Calculated properties

## CuInGeO$_{4}$ (Cc, No. 9), gallium atom occupying a germanium lattice site (Ga$_\text{Ge}$), on 1 of 4 sublattice sites
vdW-DF2 results
net magnetic moment of the simulation cell (spin only): 1 μB
largest local magnetic moment (spin contribution): 0.254 μB

## LiF$_{2}$H (P6$_{3}$/mmc, No. 194), neutral lithium-site vacancy (V$_\text{Li}$), periodic cell with 32 atoms
mBEEF results
net magnetic moment of the simulation cell (spin only): 1 μB
largest local magnetic moment (spin contribution): 0.122 μB

## Ni2GeO4 (Fd-3m), Cl substituting for O, 1 in 32
r2SCAN+rVV10 results
net magnetic moment of the simulation cell (spin only): 31 μB
largest local magnetic moment (spin contribution): 1.678 μB

## Bi3InS6 (Cm), Zn substituting for Bi (site 3 of 3), 1 in 9
rVV10 results
remark: doubtful: the moment doesn't fit the electron count, so bands are partly filled on this k-mesh
net magnetic moment of the simulation cell (spin only): 0.635 μB
largest local magnetic moment (spin contribution): 0.099 μB